* PrLaCo4P4 in P4/mmm: PBE V/N 15.8 Å³/atom
* GaBPSb in Pmm2: PBEsol V/N 18.6 Å³/atom
* Cu7 In1 O4 in P2/m, ε_[001] = -3%, uniaxial: PBE V/N 14.7 Å³/atom
* Nb1 P2 Ta1 in Imm2, 33% unlike-species pairs, Imm2 ordering: r²SCAN V/N 15.8 Å³/atom